First-principles data

DFT-LDA predicts that InN8Sc6Y (C2/m, no. 12) has a volume of 11.5 Å^3/atom.